Within r2SCAN+rVV10//rev-vdW-DF2, SiIN(CH3)2(a) → SiN(CH3)2(a) + I(a) on the Si-terminated (111) face of TiSi2, Strukturbericht C54 (remark: not checked against measurements) is found to have a reaction energy for separately adsorbed reactants and products of 0.16 eV.
Within ωB97X-D3(BJ), gaseous MoO(NH2)2 (name: diamidooxomolybdenum) (remark: a ground state's spin is unsure) is found to have a zero-point vibrational energy (ZPVE) of 1.470 eV, a lowest harmonic frequency of 144 cm-1 and a largest harmonic wavenumber of 3664 cm-1.
Mn on Si's site in diamond cubic Si (Fd-3m) (net spin 3 μB at charge 0 and 4 μB at charge -1) was studied in HSE06 (remark: may be a broken-symmetry spin state; such values missed their lab check), where its emission FWHM at 0 K for electron capture in charge state 0 equals 0.10 eV and its PL FWHM (0 K, hole capture, initial charge -1) equals 0.10 eV.
Ta solute at the (10-13)[1-210] symmetrical tilt grain boundary in hcp Ru (1 solute atom per 0.67 nm²) was studied in r2SCAN (remark: not checked against measurements; the host has moments that may be an artifact), where its free surface segregation energy E_seg (bulk Ru substitutional reference, as-cleaved solute site, exothermic negative) equals -0.20 eV.
The reaction Mo(NtBu)2(NMe2)2 → Mo(NtBu)(NMe2)2* + NtBu* (Mo(NtBu)2(NMe2)2 = bis(tert-butylimido)bis(dimethylamido)molybdenum) at a full inhibitor layer of acetylacetone (enol) (bound by Hacac → C5H7O2* + ½ H2; 3.3 per nm²) on bare Mo(110) surface (A = 1.54 nm², P = 10 Pa) was studied in transition-state theory on r2SCAN+rVV10 (remark: not checked against measurements; from a constrained structure, not a true saddle; its electronic state is in doubt; the inhibitors move aside, over an unknown barrier; with estimated vibrations), where its log10 of the frequency factor for reaction of the adsorbed molecule in s⁻¹ at 250 °C equals 9.5 and its log10[k(250 °C)/s⁻¹] for the adsorbed precursor state reacting equals -54.2.
gaseous W(CO)5(thf) (thf: tetrahydrofuran) was studied in PBE0-D3(BJ), where its electric dipole moment equals 7.73 D, its HOMO level equals -6.05 eV, its theoretical ε_LUMO − ε_HOMO equals 4.10 eV, its E_ZPE equals 422.2 kJ mol⁻¹, its S°(298 K) equals 577 J/(mol K) and its wavenumber of the strongest IR-active mode in the harmonic approximation equals 2043 cm-1.
the aqueous cleavage of the Hf-O bond of Hf(OH)3-OAl(OH)2(H2O) (a cluster model of doped or mixed HfO2) by HF with H3O⁺ (3 extra explicit H2O, [preassociated etchant] = 1 M, via initial coordination of the entering group to the metal) was studied in LC-ωPBE-D3(BJ)/SMD//B3LYP-D4 (remark: this method missed its lab check; the change with temperature is unreliable; the metal has fewer neighbors than in many solids, so may react far more easily than its film; the metal may hold too few waters; ωB97M-V's barriers on metals are below measured ones; forms with a further bridge, which can be much lower, were left out), where its log10 of the pseudo-first-order Eyring rate constant per bond in s⁻¹ at 80 °C and 1 mol/L preassociated etchant equals 6.3.
Within r2SCAN on HSE06 geometries, a pair made of a Ga vacancy and Ga-site B in gallium mononitride (GaN) (charge 0, spin 3/2, about C1 symmetry, nucleus: Ga with 4 N at 1.92 to 1.99 Å, 3.62 Å from the atom with the most spin) is found to have a ⁶⁹Ga quadrupolar coupling constant CQ of 15.4 MHz and a net spin within the atom's Voronoi cell of -0.007 electrons.